Calculated properties

compound, system, theory, remark, total spin magnetic moment (q = 0) [Bohr magnetons]
a Zn vacancy with added 2 H near the interface of amorphous Al2O3 on ZnO(11-20), 2.3 Å into the ZnO from interface 1, HSE06 hybrid DFT, one site in one model, 0.00